Simulation summary

We ran DFT (r2SCAN) on K6SnF12 (R-3) and found that its EFG Vzz (K) is -1.83 ×10²¹ V/m², its asymmetry parameter η of the K EFG tensor is 0.90, its magnitude of the K quadrupole coupling constant is 2.67 MHz, its highest ν_NQR(K) is 1.50 MHz, its EFG Vzz (Sn) is 3.29 ×10²¹ V/m² and its asymmetry parameter η of the Sn EFG tensor is 0.00.

When Pd8CuSi2 (C2/m, No. 12) is calculated with DFT (r2SCAN), the EFG Vzz (Cu) is -1.33 ×10²¹ V/m², the asymmetry parameter η of the Cu EFG tensor is 0.46, the magnitude of the Cu quadrupole coupling constant is 7.09 MHz, the highest ν_NQR(Cu) is 3.67 MHz, the EFG Vzz (Si) is -0.75 ×10²¹ V/m² and the asymmetry parameter η of the Si EFG tensor is 0.89.

When TlAc2InO6 (P21/c) is calculated with DFT (r2SCAN), the EFG Vzz (Tl) is 3.65 ×10²¹ V/m², the asymmetry parameter η of the Tl EFG tensor is 0.85, the EFG Vzz (In) is 1.97 ×10²¹ V/m², the asymmetry parameter η of the In EFG tensor is 0.75, the magnitude of the In quadrupole coupling constant is 36.7 MHz and the highest ν_NQR(In) is 5.84 MHz.

We ran DFT (r2SCAN) on Rh8Pt2Al (C2/m, No. 12) and found that its EFG Vzz (Al) is 0.15 ×10²¹ V/m², its asymmetry parameter η of the Al EFG tensor is 0.64, its magnitude of the Al quadrupole coupling constant is 0.545 MHz and its highest ν_NQR(Al) is 0.153 MHz.

When Rh2CuSb (I4/mmm) is calculated with DFT (r2SCAN), the EFG Vzz (Rh) is 3.20 ×10²¹ V/m², the asymmetry parameter η of the Rh EFG tensor is 0.00, the EFG Vzz (Cu) is -1.53 ×10²¹ V/m², the asymmetry parameter η of the Cu EFG tensor is 0.00, the magnitude of the Cu quadrupole coupling constant is 8.15 MHz and the highest ν_NQR(Cu) is 4.08 MHz.

We ran DFT (r2SCAN) on NaClO4·H2O (C2/c) and found that its EFG Vzz (Cl) is 0.67 ×10²¹ V/m², its asymmetry parameter η of the Cl EFG tensor is 0.25, its magnitude of the Cl quadrupole coupling constant is 1.31 MHz and its highest ν_NQR(Cl) is 0.664 MHz.

We ran DFT (r2SCAN) on cubic rubidium lead trifluoride and found that its EFG Vzz (Rb) is 0.00 ×10²¹ V/m², its EFG Vzz (Pb) is 0.00 ×10²¹ V/m², its EFG Vzz (F) is 3.27 ×10²¹ V/m² and its asymmetry parameter η of the F EFG tensor is 0.00.

When ScPdCuSi2 (I-4m2, No. 119) is calculated with DFT (r2SCAN), the EFG Vzz (Si) is 0.30 ×10²¹ V/m² and the asymmetry parameter η of the Si EFG tensor is 0.94.

We ran DFT (r2SCAN) on Ba4Nb14O23 (Cmmm, No. 65) and found that its EFG Vzz (Ba) is -1.40 ×10²¹ V/m², its asymmetry parameter η of the Ba EFG tensor is 0.51, its magnitude of the Ba quadrupole coupling constant is 7.99 MHz and its highest ν_NQR(Ba) is 4.16 MHz.

We ran DFT (r2SCAN) on Sr3Zn2Ge3 (Cmcm, No. 63) and found that its EFG Vzz (Zn) is -1.95 ×10²¹ V/m², its asymmetry parameter η of the Zn EFG tensor is 0.27, its magnitude of the Zn quadrupole coupling constant is 5.75 MHz and its highest ν_NQR(Zn) is 1.70 MHz.

When La2WMoC3 (Cm, No. 8) is calculated with DFT (r2SCAN), the EFG Vzz (W) is -47.9 ×10²¹ V/m², the asymmetry parameter η of the W EFG tensor is 0.33, the EFG Vzz (Mo) is -19.0 ×10²¹ V/m², the asymmetry parameter η of the Mo EFG tensor is 0.34, the magnitude of the Mo quadrupole coupling constant is 10.1 MHz and the highest ν_NQR(Mo) is 2.97 MHz.

We ran r2SCAN+U on YCrTeO6 (P-31c) and found that its EFG Vzz (Y) is -3.44 ×10²¹ V/m², its asymmetry parameter η of the Y EFG tensor is 0.00, its EFG Vzz (Cr) is 0.89 ×10²¹ V/m², its asymmetry parameter η of the Cr EFG tensor is 0.02, its magnitude of the Cr quadrupole coupling constant is 3.23 MHz and its highest ν_NQR(Cr) is 1.61 MHz.